Simulation summary

DFT-LDA run on Nb- and N-doped o-ZrO2 (Pca2₁), Nb on 3.12% of cation sites and N on 1.56% of anion sites, unstressed, one Zr31NbO63N SQS, uniform polarization inversion, polar → tetragonal → reversed polar (remark: not checked against measurements) finished: ferroelectric switching energy barrier = 38.3 meV per formula unit, ΔE between final and initial polarization states, E_final − E_initial, with dopants kept on their original sites = -0.8 meV per formula unit, c-axis spontaneous polarization, half the polarization change on switching = 56.3 μC/cm²
DFT-LDA run on polar orthorhombic (Pca21) ZrO2 with Y on 6.25% of the cation sites and Ta on 6.25% of the cation sites, (001) thin film, in-plane biaxial strain +2%, one Zr28Y2Ta2O64 quasirandom supercell, homogeneous ferroelectric switching along the polar/spacer layer-exchange path (remark: not checked against measurements) finished: ferroelectric switching energy barrier = 23.6 meV per formula unit, ΔE between final and initial polarization states, E_final − E_initial, with dopants kept on their original sites = -1.9 meV per formula unit, c-axis spontaneous polarization, half the polarization change on switching = 49.7 μC/cm²
r2SCAN meta-GGA run on polar orthorhombic HfO2 with both Sn substitution (3.12% of cation sites) and uncompensated O-site vacancies (1.56% of O sites), no applied stress, Hf31SnO63 quasirandom supercell (one configuration), homogeneous reversal via polar-spacer layer interchange (remark: not checked against measurements; another path to the same state is lower) finished: ferroelectric switching energy barrier = 65.1 meV per formula unit
r²SCAN+rVV10 run on Zn and Zr co-doped wurtzite GaN (8.33% and 8.33% of cation sites, respectively), σ = 0, Ga40Zn4Zr4N48 SQS (one configuration), lowest path found for P reversal of 48 f.u., no constraint on the path (remark: not checked against measurements) finished: ferroelectric switching energy barrier = 107.1 meV per formula unit
DFT-LDA run on magnesium-doped wurtzite ZnO (16.7% of cation sites), film orientation (0001), +3% biaxial strain, single quasi-random Zn40Mg8O48 supercell, lowest unconstrained path located for switching 48 formula units (remark: not checked against measurements) finished: ferroelectric switching energy barrier = 49.3 meV per formula unit
r2SCAN meta-GGA run on polar orthorhombic (Pca21) HfO2 with In on 6.25% of the cation sites and Ta on 6.25% of the cation sites, stress-free, single Hf28In2Ta2O64 special quasirandom structure, collective polarization reversal through the Pbcm intermediate with oxygen crossing the cation planes (remark: not checked against measurements) finished: ferroelectric switching energy barrier = 174.5 meV per formula unit, ΔE between final and initial polarization states, E_final − E_initial, with dopants kept on their original sites = 0.8 meV per formula unit, c-axis spontaneous polarization, half the polarization change on switching = 69.8 μC/cm²
GGA-PBEsol run on polar orthorhombic HfO2 (space group 29) with a cation-site Ti fraction of 6.25%, no applied stress, Hf30Ti2O64 quasirandom supercell (one configuration), homogeneous reversal via polar-spacer layer interchange (remark: not checked against measurements) finished: ferroelectric switching energy barrier = 69.5 meV per formula unit, ΔE between final and initial polarization states, E_final − E_initial, with dopants kept on their original sites = 0.0 meV per formula unit, c-axis spontaneous polarization, half the polarization change on switching = 54.5 μC/cm²
HSE06 on r²SCAN+rVV10 geometries run on scandium-doped wurtzite GaN (16.7% of cation sites), (0001) epitaxial film, biaxial strain of +1%, alloy modelled by one Ga40Sc8N48 SQS, spatially uniform P reversal passing through hexagonal BN-like layers (remark: not checked against measurements) finished: ferroelectric switching energy barrier = 402.9 meV per formula unit
r²SCAN+rVV10 run on polar orthorhombic (Pca21) HfO2 with Ba on 3.12% of the cation sites and compensating vacancies on 1.56% of the O sites, (001) film at +1% biaxial strain, one quasi-random Hf31BaO63 cell, lowest unconstrained path found for polarization reversal in 32 formula units (remark: not checked against measurements; the path passes a structure below both polar states) finished: ferroelectric switching energy barrier = 33.1 meV per formula unit
DFT-LDA run on polar orthorhombic (Pca2_1) Hf0.5Zr0.5O2, Gd on 6.25% of cation sites, Ge on 3.12% of cation sites, compensating O vacancies on 1.56% of O sites, σ = 0, Zr15Hf14Gd2GeO63 SQS (one configuration), lowest path found for P reversal of 32 f.u., no constraint on the path (remark: not checked against measurements) finished: ferroelectric switching energy barrier = 28.3 meV per formula unit
r2SCAN meta-GGA run on HfO2:Be (Pca2₁, 6.25% cation-site substitution, 3.12% of O sites vacant for charge balance), no applied stress, Hf30Be2O62 quasirandom supercell (one configuration), homogeneous reversal via polar-spacer layer interchange (remark: not checked against measurements; another path to the same state is lower) finished: ferroelectric switching energy barrier = 50.3 meV per formula unit
HSE06 on r²SCAN+rVV10 geometries run on Hf0.5Zr0.5O2:B (Pca2₁, 6.25% cation-site substitution, 1.56% of O sites vacant for charge balance), σ = 0, Hf15Zr15B2O63 SQS (one configuration), lowest path found for P reversal of 32 f.u., no constraint on the path (remark: not checked against measurements) finished: ferroelectric switching energy barrier = 65.9 meV per formula unit
HSE06 on r²SCAN+rVV10 geometries run on wurtzite AlN with Zn on 16.7% of the cation sites and Si on 16.7% of the cation sites, stress-free, one quasi-random Al32Zn8Si8N48 cell, uniform polarization reversal through the layered hexagonal structure (remark: not checked against measurements) finished: ferroelectric switching energy barrier = 328.1 meV per formula unit
DFT-LDA run on wurtzite Al0.67Sc0.33N with Y on 8.33% of the cation sites, (0001) film at +1% biaxial strain, one quasi-random Al28Sc16Y4N48 cell, lowest unconstrained path found for polarization reversal in 48 formula units (remark: not checked against measurements) finished: ferroelectric switching energy barrier = 47.3 meV per formula unit
GGA-PBEsol run on polar orthorhombic (Pca2_1) HfO2, Al on 3.12% of cation sites, Gd on 3.12% of cation sites, compensating O vacancies on 1.56% of O sites, σ = 0, Hf30AlGdO63 SQS (one configuration), lowest path found for P reversal of 32 f.u., no constraint on the path (remark: not checked against measurements) finished: ferroelectric switching energy barrier = 41.6 meV per formula unit
DFT-LDA run on polar orthorhombic (Pca21) Hf0.75Zr0.25O2 with uncompensated vacancies on 1.56% of the O sites, stress-free, one quasi-random Hf24Zr8O63 cell, lowest unconstrained path found for polarization reversal in 32 formula units (remark: not checked against measurements; a path that begins at a vacancy wasn't tried) finished: ferroelectric switching energy barrier = 55.5 meV per formula unit
r2SCAN meta-GGA run on wurtzite Al0.75Sc0.25N with Ca on 2.08% of the cation sites and Zr on 2.08% of the cation sites, stress-free, one quasi-random Al34Sc12ZrCaN48 cell, lowest unconstrained path found for polarization reversal in 48 formula units (remark: not checked against measurements) finished: ferroelectric switching energy barrier = 71.6 meV per formula unit
DFT-LDA run on polar orthorhombic ZrO2 with both Si substitution (3.12% of cation sites) and uncompensated O-site vacancies (1.56% of O sites), unstressed, one Zr31SiO63 SQS, uniform polarization inversion, polar → tetragonal → reversed polar (remark: not checked against measurements) finished: ferroelectric switching energy barrier = 29.8 meV per formula unit, ΔE between final and initial polarization states, E_final − E_initial, with dopants kept on their original sites = 14.6 meV per formula unit, c-axis spontaneous polarization, half the polarization change on switching = 53.0 μC/cm²
DFT-LDA run on HfO2:Bi (Pca2₁, 12.5% cation-site substitution, 3.12% of O sites vacant for charge balance), σ = 0, Hf28Bi4O62 SQS (one configuration), lowest path found for P reversal of 32 f.u., no constraint on the path (remark: not checked against measurements) finished: ferroelectric switching energy barrier = 26.4 meV per formula unit
r2SCAN meta-GGA run on Hf0.5Zr0.5O2:Gd (Pca2₁, 6.25% cation-site substitution, 1.56% of O sites vacant for charge balance), 0% biaxially strained (001) film, disorder represented by a single Hf15Zr15Gd2O63 SQS, concerted polarization flip via Pbcm as the oxygens pass between cations from one side of their plane to the other (remark: not checked against measurements) finished: ferroelectric switching energy barrier = 156.9 meV per formula unit, ΔE between final and initial polarization states, E_final − E_initial, with dopants kept on their original sites = 4.1 meV per formula unit, c-axis spontaneous polarization, half the polarization change on switching = 67.6 μC/cm²
GGA-PBEsol run on ZrO2:La (Pca2₁, 6.25% cation-site substitution, 1.56% of O sites vacant for charge balance), no applied stress, Zr30La2O63 quasirandom supercell (one configuration), homogeneous reversal via polar-spacer layer interchange (remark: not checked against measurements) finished: ferroelectric switching energy barrier = 34.1 meV per formula unit, ΔE between final and initial polarization states, E_final − E_initial, with dopants kept on their original sites = 25.1 meV per formula unit, c-axis spontaneous polarization, half the polarization change on switching = 45.7 μC/cm²
r²SCAN+rVV10 run on polar orthorhombic (Pca21) ZrO2 with Y on 12.5% of the cation sites and Ta on 12.5% of the cation sites, stress-free, single Zr24Y4Ta4O64 special quasirandom structure, collective polarization reversal through the Pbcm intermediate with oxygen crossing the cation planes (remark: not checked against measurements) finished: ferroelectric switching energy barrier = 124.4 meV per formula unit, ΔE between final and initial polarization states, E_final − E_initial, with dopants kept on their original sites = 0.0 meV per formula unit, c-axis spontaneous polarization, half the polarization change on switching = 67.2 μC/cm²
DFT-LDA run on polar orthorhombic HfO2 (space group 29) with a cation-site Te fraction of 6.25%, unstressed, one Hf30Te2O64 SQS, uniform polarization inversion, polar → tetragonal → reversed polar (remark: not checked against measurements; the tetragonal structure is distorted) finished: ferroelectric switching energy barrier = 94.6 meV per formula unit, ΔE between final and initial polarization states, E_final − E_initial, with dopants kept on their original sites = 2.1 meV per formula unit, c-axis spontaneous polarization, half the polarization change on switching = 52.7 μC/cm²
GGA-PBEsol run on 12.5% Ce-substituted polar orthorhombic HfO2 (space group Pca21), clustered dopant configuration, stress-free Hf28Ce4O64 supercell, uniform polarization switching through the Pbcm phase, oxygen passing through the cation planes (remark: not checked against measurements) finished: ferroelectric switching energy barrier = 162.5 meV per formula unit, ΔE between final and initial polarization states, E_final − E_initial, with dopants kept on their original sites = 0.1 meV per formula unit, c-axis spontaneous polarization, half the polarization change on switching = 71.8 μC/cm²
GGA-PBEsol run on polar orthorhombic Hf0.5Zr0.5O2 (space group 29) with a cation-site Te fraction of 12.5%, stress-free, single Hf14Zr14Te4O64 special quasirandom structure, collective polarization reversal through the Pbcm intermediate with oxygen crossing the cation planes (remark: not checked against measurements) finished: ferroelectric switching energy barrier = 163.4 meV per formula unit, ΔE between final and initial polarization states, E_final − E_initial, with dopants kept on their original sites = 0.1 meV per formula unit, c-axis spontaneous polarization, half the polarization change on switching = 74.2 μC/cm²
r²SCAN+rVV10 run on polar orthorhombic (Pca21) HfO2 with Se on 6.25% of the anion sites, stress-free Hf32O60Se4 supercell, uniform polarization switching through the Pbcm phase, oxygen passing through the cation planes (remark: not checked against measurements) finished: ferroelectric switching energy barrier = 80.3 meV per formula unit, ΔE between final and initial polarization states, E_final − E_initial, with dopants kept on their original sites = 0.1 meV per formula unit, c-axis spontaneous polarization, half the polarization change on switching = 50.4 μC/cm²
DFT-LDA run on boron-doped wurtzite Al0.75Sc0.25N (8.33% of cation sites), (0001) epitaxial film, biaxial strain of +1%, alloy modelled by one Al32Sc12B4N48 SQS, spatially uniform P reversal passing through hexagonal BN-like layers (remark: not checked against measurements) finished: ferroelectric switching energy barrier = 132.4 meV per formula unit, ΔE between final and initial polarization states, E_final − E_initial, with dopants kept on their original sites = 4.7 meV per formula unit
DFT-LDA run on gallium-doped wurtzite Al0.67Sc0.33N (33.3% of cation sites), σ = 0, Sc16Al16Ga16N48 SQS (one configuration), lowest path found for P reversal of 48 f.u., no constraint on the path (remark: not checked against measurements) finished: ferroelectric switching energy barrier = 70.5 meV per formula unit
GGA-PBEsol run on polar orthorhombic (Pca21) ZrO2 with Gd on 12.5% of the cation sites and Ta on 12.5% of the cation sites, stress-free, one quasi-random Zr24Gd4Ta4O64 cell, lowest unconstrained path found for polarization reversal in 32 formula units (remark: not checked against measurements; the saddle is unconfirmed) finished: ferroelectric switching energy barrier = 13.8 meV per formula unit
DFT-LDA run on polar orthorhombic (Pca21) Hf0.5Zr0.5O2 with Gd on 6.25% of the cation sites, Si on 3.12% of the cation sites and compensating vacancies on 1.56% of the O sites, stress-free, one quasi-random Zr15Hf14Gd2SiO63 cell, uniform polarization reversal with oxygen crossing the cation planes, through Pbcm (remark: not checked against measurements) finished: ferroelectric switching energy barrier = 129.6 meV per formula unit, ΔE between final and initial polarization states, E_final − E_initial, with dopants kept on their original sites = 13.1 meV per formula unit, c-axis spontaneous polarization, half the polarization change on switching = 71.0 μC/cm²
HSE06 on r²SCAN+rVV10 geometries run on Mg and Si co-doped wurtzite AlN (16.7% and 16.7% of cation sites, respectively), σ = 0, Al32Mg8Si8N48 SQS (one configuration), lowest path found for P reversal of 48 f.u., no constraint on the path (remark: not checked against measurements) finished: ferroelectric switching energy barrier = 79.9 meV per formula unit
DFT-LDA run on Hf0.5Zr0.5O2:Ga (Pca2₁, 6.25% cation-site substitution, 1.56% of O sites vacant for charge balance), +1% biaxially strained (001) film, disorder represented by a single Hf15Zr15Ga2O63 SQS, concerted polarization flip via Pbcm as the oxygens pass between cations from one side of their plane to the other (remark: not checked against measurements) finished: ferroelectric switching energy barrier = 142.4 meV per formula unit, ΔE between final and initial polarization states, E_final − E_initial, with dopants kept on their original sites = 6.3 meV per formula unit, c-axis spontaneous polarization, half the polarization change on switching = 70.7 μC/cm²